When a neutral Ga vacancy (site 2 of 7) in Ga7AlAs7Sb (R3m) (48-atom cell) is calculated with HSE, the theoretical gap between filled and empty levels is 0.000 eV. We ran GGA-PBEsol on Ta₂VFe(110) surface (P4/mmm) (slab thickness = 4.3 Å) and found that its net moment is 0.00 μB/atom. When a neutral Rh vacancy (site 1 of 5) in Rh14CuAl (P4/mmm) (32-atom cell, from the pure elements) is calculated with DFT-LDA (remark: doubtful: it includes the strain energy of another functional's geometry), the defect formation energy is 2.41 eV. We ran BLYP on CoPdSn₂(10-10) surface (P-3m1) (slab thickness = 10.2 Å) and found that its density of states within about 0.2 eV of the Fermi level is 0.705 states/eV per atom. We ran HSEsol on Ca₂MoO₅(100) surface (C2) (slab thickness = 4.3 Å) and found that its theoretical band gap is 3.94 eV. When SnTe5 (Cmcm) is calculated with BEEF-vdW, the theoretical band gap is 0.00 eV. We ran PBEsol+SOC on BeOsSi (I4mm) and found that its hole mass (harmonic mean over directions) is 0.306 m_e. When RuCo₂Ni₃Al₆(100) surface (P2/m) (slab thickness = 18.1 Å) is calculated with CHGNet 0.3.0 (machine-learned potential), the surface energy is 1.17 J/m2. When a sheet of Zr3S2Se4 is calculated with r2SCAN+rVV10, the ionization energy is 6.11 eV. When Pt₅Sn(010) surface (Cmmm) (slab thickness = 11.9 Å) is calculated with r2SCAN+SOC, the work function is 5.44 eV. We ran r²SCAN on Nb₈C₃N₅ (Amm2) and found that its density of states within about 0.4 eV of the Fermi level is 0.429 states/eV per atom. We ran r²SCAN on Cu substituting for Pt in Ca2PtAu (Amm2) (1 in 6) and found that its density of states within about 0.4 eV of the Fermi level is 0.369 states/eV per atom.